Calculated properties

Q: What does r2SCAN meta-GGA give for tetragonal Zr2FeIr intermetallic (No. 123)?
A: The formation energy per atom is -0.5 eV atom⁻¹.

Q: What does r2SCAN meta-GGA give for monoclinic NiAu5In4 intermetallic (No. 12)?
A: The formation energy per atom is -0.2 eV atom⁻¹.

Task: estimate the r2SCAN meta-GGA result for orthorhombic La12Fe6Zn intermetallic (No. 71).
Answer: formation energy per atom 0.1 eV atom⁻¹

Task: estimate the r²SCAN+rVV10 result for tetragonal UOAt (No. 129).
Answer: formation energy per atom -2.4 eV atom⁻¹

Task: estimate the r2SCAN meta-GGA result for Co3RhSb4 (P2/m).
Answer: formation energy per atom -0.1 eV atom⁻¹

Task: estimate the r²SCAN+rVV10 result for monoclinic LiPuI3 (lithium plutonium iodide) (No. 11).
Answer: formation energy per atom -1.3 eV atom⁻¹

Q: What does r2SCAN meta-GGA give for HfPdPtAu (I-4m2)?
A: The formation energy per atom is -0.9 eV atom⁻¹.

Task: estimate the r²SCAN+rVV10 result for monoclinic C8H7Cl4N2O2 (No. 11).
Answer: formation energy per atom -0.3 eV atom⁻¹